Calculations on a (100)-oriented surface of MgAuZn2 intermetallic (space group I4/mmm) (6.0 Å film) with PET-MAD-S 1.6 (machine-learned potential) yield a surface energy per unit area of 1.13 J m-2. Calculations on a (11-20)-oriented surface of Nb2Li2Se3S (space group P3m1) (5.2 Å film) with MACE-MPA-0 (machine-learned potential) yield a surface energy per unit area of 0.89 J m-2. With HSE06, we obtain for a (100)-oriented surface of In2Sn5 intermetallic (space group Immm) (8.4 Å film) (remark: doubtful: it includes the strain energy of another functional's geometry) a surface energy per unit area of 0.35 J m-2. With r²SCAN, we obtain for a (110)-oriented surface of Hf3TaRh2 intermetallic (space group P4/mmm) (4.6 Å film) a surface energy per unit area of 1.85 J m-2.